formula, space group, method, result
TaBO4, #88, r2SCAN, calculated E_gap 3.60 eV
SbSeI, Pnma, r2SCAN, CBM effective mass 0.33 m0